According to PBEsol, diffusion of the O vacancy along the (100) twin boundary in monoclinic HfO2 (charge +2) (remark: not checked against measurements; no finite-size charge correction) has a barrier height for diffusive migration along [010] of 0.93 eV, a barrier height for diffusive migration along [001] of 0.77 eV and a lowest activation energy for migration along the boundary minus that in the bulk of 0.00 eV.

According to r2SCAN+rVV10, one K atom on unsupported 1H-MoS<sub>2</sub> monolayer with three S columns removed around a single ring (remark: this method missed its lab check) has an E<sub>sheet</sub> + E<sub>free</sub> atom − E<sub>sheet</sub>+atom at the most stable site of 3.42 eV, an energy at the top of the pass-through barrier, relative to the atom far from the sheet of 1.76 eV, a formation energy at the most stable site, referenced to bulk K of -2.50 eV, an energy relative to bulk K at the transition state for passing through of 2.68 eV, a lowest-energy-site energy with respect to an adatom on the pristine monolayer of -1.48 eV and a relative energy of the pass-through transition state (zero: adatom on pristine sheet) of 3.70 eV.

At the r2SCAN+rVV10 level, HfO<sub>2</sub> + 3.12 at.% Ca (cation basis), orthorhombic Pbca, antipolar, with 1.56% of O sites empty to balance the dopant charge (clamped to the polar phase's (001) plane at -3% biaxial strain, in its own lowest orientation, one quasi-random Hf31CaO63 cell) (remark: not checked against measurements) shows a shortest cell edge in the pseudocubic setting of 4.871 Å, an intermediate pseudocubic lattice parameter of 5.078 Å and a longest cell edge in the pseudocubic setting of 5.274 Å.

According to r²SCAN, an O atom (bonded to 3 In and 1 Zn; 2.92 Å from the defect) at interstitial H (charge -1; as H on metal; nearest metals Ga at 1.6 Å, Zn at 1.8 Å, Ga at 3.0 Å, Zn at 3.2 Å and Ga at 3.3 Å) in amorphous InGaZnO4 of low density (5.24 g/cm³) (remark: such values missed their lab check; a learned potential made the glass; usually not the lowest form at this charge) has a ¹⁷O quadrupolar coupling constant C_Q of 1.68 MHz and an asymmetry parameter η of the electric field gradient tensor of 0.04.

At the r2SCAN+rVV10 level, MoCl5 adsorbed on a full inhibitor layer of aniline (bound by aniline + OH* → C6H6N* + H2O; 2.3 per nm²), less one molecule per cell, on hydroxylated m-ZrO<sub>2</sub>(-111) slab carrying 4.5 bridging OH per nm² (1.33 nm² cell) shows a shortest distance from the molecule's Cl to the surface's Zr of 2.69 Å, a shortest distance from the molecule's Mo to the surface's O of 2.09 Å, a precursor Mo height relative to the top of the undisturbed layer (highest heavy atom) of -0.6 Å and a Bader net charge of the adsorbate of -0.92 e.

According to ωB97M-V//ωB97X-D3(BJ), gaseous BCl(PH3) (name: chloro(phosphine)boron) (remark: a ground state's spin is unsure; the neutral has a lower form) has a ground-state 2S + 1 value of 1.

At the r2SCAN+rVV10 level, a normal Si-Si bond near the interface between SiO<sub>2</sub> and Si<sub>0.75</sub>Ge<sub>0.25</sub>(001) strained to the Si lattice constant (1.6 Å into the Si0.75Ge0.25 from interface 1, total charge 0, reaction: Si-Si + HCl → Si-Cl + H-Si) (remark: one path at one site in one model; more than one step, with one saddle converged; not checked against measurements) shows a transition-state energy relative to the isolated neutral site and gas-phase HCl of 1.60 eV.

According to PBEsol, polar orthorhombic (Pca21) HfO2 with uncompensated vacancies on 3.12% of the O sites (stress-free, Hf32O62 cell, uniform polarization reversal through the tetragonal structure) (remark: the same calculation in r2SCAN+rVV10 missed its lab check; real films switch at far lower fields) has an E<sub>c</sub> (intrinsic, max. path slope, forward) of 17.9 MV/cm and a backward intrinsic coercive field (maximum-slope estimate from the switching path) of 17.9 MV/cm.

At the B3LYP-D4/C-PCM level, the second transition state for cleavage of the Si-N bond in the silicon nitride cluster model SiF₃-NHSi(OH)₃ by aqueous OH⁻ (3 further explicit waters, etchant at 1 mol/L, associative path; at this point: Si-O forms) shows a r(Si–N_leaving) of 1.769 Å, a magnitude of the imaginary frequency ν‡ of 58 cm⁻¹, a length of the forming Si–O bond of 2.466 Å and an angle between the incoming and leaving groups at the reaction center of 86 degrees.

At the CCSD(T)//ωB97X-D3(BJ) level, gaseous SOCl (name: chlorooxosulfur) (remark: not checked against measurements; a ground state's spin is unsure) shows an E(neutral) − E(anion) at the anion's equilibrium geometry of 4.17 eV.

At the r2SCAN+rVV10//rev-vdW-DF2 level, RhH [Fm-3m] (remark: not checked against measurements) shows a heat of formation of 0.04 eV per atom.

At the HISS level, nitrogen substituting for oxygen in amorphous indium zinc oxide with In:Zn = 5:1 (Fermi level at the conduction band minimum, against ½N2 and ½O2) (remark: a learned potential made the glass; not checked against measurements, and a related check on crystals missed) shows a σ of the defect formation energy E^f over all sampled sites for q = +1 of 0.46 eV and a σ of the defect formation energy E^f over all sampled sites for q = -1 of 0.31 eV.